Within HISS, an N dangling bond (backed by three Ga) with added H near the interface of Si3N4 on the polar faces of GaN (1.0 Å into the GaN from interface 2, the N face, (000-1), of GaN against Si3N4) (remark: one site in one model; a lower structure may be missing; not checked against measurements) is found to have a reaction energy ΔE of passivation by atom exchange with H2 molecules, for a Fermi level in the middle of the GaN band gap (ΔE < 0 if exothermic) of -2.32 eV.

Within transition-state theory on r2SCAN+rVV10, a single Na adatom on diamond(111), with one H on each top C atom (remark: this method missed its lab check on barriers; a barrier under about 0.01 eV isn't resolved; the prefactor is assumed, and may be tenfold off; only a scale, as the barrier is under 3 kT) is found to have a per-path rate constant for hopping in the lowest-barrier direction at 25 °C of 6e+12 s⁻¹, a per-path rate constant for hopping in the lowest-barrier direction at 100 °C of 7.5e+12 s⁻¹, a per-path rate constant for hopping in the lowest-barrier direction at 250 °C of 1.1e+13 s⁻¹ and a per-path rate constant for hopping in the lowest-barrier direction at 400 °C of 1.4e+13 s⁻¹.

the dissociation of adsorbed Al(CH3)3 into adsorbed Al(CH3)2 and CH3 on mixed Al/Rh-terminated RhAl(110) precovered with 15.8 aluminum atoms per nm² (A = 1.01 nm²) was studied in r2SCAN+rVV10//rev-vdW-DF2 (remark: the same calculation in rev-vdW-DF2 missed its lab check on clean surfaces' barriers; the surface itself rearranges), where its E_a from the adsorbed reactant equals 0.11 eV, its E_a,rev (from separately adsorbed products) equals 0.21 eV and its transition-state energy relative to the gas-phase reactant equals -1.05 eV.

Solute Ir atoms in HfC (hafnium carbide) in Fm-3m (chemical potentials bounded by the elemental phases or spontaneous vacancy formation, competing compounds not considered) was studied in optB86b-vdW on r2SCAN geometries (remark: not checked against measurements), where its Hf-rich equilibrium activation enthalpy of interstitial diffusion, with its most stable site as the zero of energy equals 6.01 eV and its C-rich equilibrium activation enthalpy of interstitial diffusion, with its most stable site as the zero of energy equals 7.43 eV.

C on O's site next to Si on Al's site in α-Al2O3 in R-3c (charge +1, spin 1, about C1 symmetry, nucleus: O with 4 Al at 1.86 to 1.99 Å, 2.68 Å from the atom with the most spin) was studied in DFT-HSE06, where its isotropic hyperfine interaction with the oxygen-17 nucleus equals -12.2 MHz, its ¹⁷O dipolar hyperfine coupling T (A∥ = a_iso + 2T) equals -3.49 MHz, its e²qQ/h for ¹⁷O equals 2.18 MHz, its η_EFG equals 0.51, its net unpaired spin inside the atomic Voronoi polyhedron equals 0.042 electrons and its s contribution to the site's PAW-sphere spin magnetisation equals 0.003 electrons.

Within DFT-r2SCAN, CaO in Fm-3m (in tension along [111], other stresses relaxed) is found to have an elastic modulus E in the small-strain limit of 194 GPa.

the aqueous cleavage of the Hf-O bond of Hf(OH)3-OTi(OH)3 (a cluster model of doped or mixed HfO2) by HCl (3 further explicit waters, etchant at 1 mol/L, its parts already together, a path on which the metal first binds the new group) was studied in PBE0-D3(BJ)/SMD//B3LYP-D4 (remark: this method missed its lab check; the metal has fewer neighbors than in many solids, so may react far more easily than its film; the metal may hold too few waters; ωB97M-V's barriers on metals are below measured ones; forms with a further bridge, which can be much lower, were left out), where its log10 of the per-bond transition state theory rate in s⁻¹ at 25 °C with 1 M preformed etchant complex equals -0.2.

An O atom (bonded to 3 In; to 4 In without the defect; 2.38 Å from the defect) at an O vacancy holding one H (charge -1; as H on metal; the missing O was bonded to 4 In; nearest metals In at 1.5 Å, In at 2.1 Å, In at 2.2 Å, In at 2.5 Å and Zn at 3.7 Å) in amorphous In-Ga-Zn oxide (In:Ga:Zn = 5:1:6) was studied in HSE06 on r2SCAN geometries (remark: such values missed their lab check; a learned potential made the glass; it may ionize in a larger cell; metals trap two of the electrons, and in HSE06 such forms are almost never as stable as charge +1), where its ¹⁷O C_Q equals 5.18 MHz.

A vacancy–Ge defect pair (V_O–Ge_Zr) in m-ZrO2 (charge -1, spin 1/2, on the O site with 3 Zr at a mean 2.09 Å, about C1 symmetry, nucleus: O with 3 Zr at 2.08 to 2.16 Å, 2.97 Å from the atom with the most spin) was studied in DFT-HSE06, where its principal component of A(¹⁷O) with the smallest absolute value equals -7.20 MHz, its principal component of A(¹⁷O) with the second-largest magnitude equals -7.25 MHz, its ¹⁷O principal hyperfine coupling constant (largest in magnitude) equals -10.9 MHz and its core-polarization contribution to the ¹⁷O isotropic hyperfine coupling constant equals 0.68 MHz.

the reaction SiF3N(CH3)2* → N(CH3)2* + SiF3* on Si/Ti-terminated C54-TiSi2(131) (axes a < b < c) was studied in RPBE//rev-vdW-DF2 (remark: not checked against measurements), where its energy change of the surface reaction, each species adsorbed on its own equals -0.73 eV.

V_O–2F complex near the interface of a-La2O3 on a-HfO2 (a-HfO2 side of interface 1, d = 0.5 Å) was studied in TASK (remark: one site in one model; the glass itself may hold the carrier; includes a wider rearrangement of the stack; involves a charge at which the stack's own anions bond to each other; its depth differs with its charge; the same calculation in HSE06 missed its lab check), where its E_t − E_v (+3/+2), a-La2O3 equals 0.24 eV and its E_t − E_v (+2/0), a-La2O3 equals 0.21 eV.

The reaction GeCl2(g) → GeCl2* (addition to dangling bonds; the Ge atom bridges the two sites) at two bonded surface atoms (bare Ge and bare Ge) on otherwise H-saturated Ge(110) (surface supercell of 1.36 nm²) was studied in transition-state theory on rev-vdW-DF2//r2SCAN+rVV10 (remark: r2SCAN+rVV10 missed its lab check on barriers; a barrierless path may exist; a lower path may exist), where its common logarithm of the barrier-crossing frequency per free site, in s⁻¹, from the gas at 1 Torr and 400 °C equals 4.1, its common logarithm of the barrier-crossing frequency per free site, in s⁻¹, from the gas at 1 Torr and 500 °C equals 3.8, its log10 of the rate constant in s⁻¹ from the adsorbed state at 300 °C equals 10.1, its log10 of the rate constant in s⁻¹ from the adsorbed state at 400 °C equals 10.4 and its log10 of the rate constant in s⁻¹ from the adsorbed state at 500 °C equals 10.7.